Simulation summary

Crystal & Symmetry & Method & Result \\
\hline
K$_2$CrSb$_2$S$_6$ & C2/m & r²SCAN+rVV10 & magnitude of the spin contribution to the chromium magnetic moment in the presence of SOC 2.64 μB; total spin magnetic moment with spin-orbit coupling 2.41 μB per formula unit \\
CaPt$_2$ & P6$_3$/mmc & DFT (r2SCAN) & density of states at the Fermi energy 0.46 per eV per atom \\
Hf2ZrN & Cmmm & DFT (r2SCAN) & 5d-projected electron count per Hf site in the occupied bands 2.9; Hf 5d-band center vs. E$_F$ (occupied states) -1.92 eV; 4d-projected electron count per Zr site in the occupied bands 2.8; Zr 4d-band center vs. E$_F$ (occupied states) -1.52 eV; 2p-projected electron count per N site in the occupied bands 4.1; N 2p-band center vs. E$_F$ (occupied states) -5.03 eV \\
Ca$_3$Pt$_8$Au & R3m & DFT (r2SCAN) & ΔH$_f$ -0.81 eV atom⁻¹ \\
Cu$_5$In & C2/m & DFT (r2SCAN) & unscreened Drude plasma energy 8.91 eV; minimum unscreened plasma energy over polarizations 8.76 eV; lowest bulk plasmon energy 11.16 eV; plasmonic quality factor −ε$_1$/ε$_2$ at 633 nm 4.5; total solar absorptance of an opaque surface 19 %; light transmittance τ$_v$ of a 10 nm layer 54 % \\
Zn$_2$GaSbO$_6$ & R3 & DFT (r2SCAN) & hydrostatic pressure coefficient of the energy gap 42.0 meV/GPa; computed V(dE_g/dV) -8.52 eV; computed dE_g^dir/d ln V -8.53 eV; bulk modulus under hydrostatic loading 203 GPa \\
full-Heusler Co$_2$MnAl & - & DFT (r2SCAN) & spectral reflectance R(λ) at 450 nm 54 %; spectral reflectance R(λ) at 550 nm 47 %; spectral reflectance R(λ) at 633 nm 44 %; spectral reflectance R(λ) at 650 nm 44 % \\
C12H10Cl2NNaO5 & P-1 & hybrid DFT (HSE06) & computed E$_g$^dir 2.35 eV; computed fundamental gap including spin–orbit effects 2.17 eV \\
GdFe3(BO3)4 & P3121 & r²SCAN+U & closest B–O contact distance 1.36 Å; closest Fe–O contact distance 1.97 Å; closest Gd–O contact distance 2.35 Å \\
MgIn$_2$Sn$_3$ & Cmmm & DFT (r2SCAN) & real dielectric function ε$_1$(633 nm) -33; Im(ε) at 633 nm 31 \\
BaIrTeO$_6$ & P312 & DFT (r2SCAN) & mean Bader effective charge Q$_B$ of Ba 1.72 e; mean Bader effective charge Q$_B$ of Ir 1.82 e; mean Bader effective charge Q$_B$ of Te 3.27 e; mean Bader effective charge Q$_B$ of O -1.13 e \\
Sc$_4$PS$_3$ & Pm$\bar{3}$m & DFT (r2SCAN) & mean Bader effective charge Q$_B$ of Sc 1.66 e; mean Bader effective charge Q$_B$ of P -1.89 e; mean Bader effective charge Q$_B$ of S -1.58 e \\
Ag$_3$Zn$_2$ & C2/c & DFT (r2SCAN) & ε$_2$ at 3 eV excluding the intraband (Drude) term 6.2; ε$_2$ at 5 eV excluding the intraband (Drude) term 3.5 \\
Ba$_6$AgAu$_5$ & Immm & DFT (r2SCAN) & real dielectric function ε$_1$(633 nm) -0.79; Im(ε) at 633 nm 6.0 \\
CsCeFeSe$_3$ & Cmcm & r²SCAN+rVV10 & Ce 5d PDOS at E$_F$ (states/eV/Ce atom) 0.034; Ce 4f PDOS at E$_F$ (states/eV/Ce atom) 0.91; Fe 3d PDOS at E$_F$ (states/eV/Fe atom) 0.16; Se 4p PDOS at E$_F$ (states/eV/Se atom) 0.012 \\
TiAu$_6$In$_2$ & C2/m & DFT (r2SCAN) & 3d-projected electron count per Ti site in the occupied bands 2.8; Ti 3d-band center vs. E$_F$ (occupied states) -2.15 eV; 5d-projected electron count per Au site in the occupied bands 9.7; Au 5d-band center vs. E$_F$ (occupied states) -4.97 eV; 5s-projected electron count per In site in the occupied bands 1.3; In 5s-band center vs. E$_F$ (occupied states) -6.39 eV \\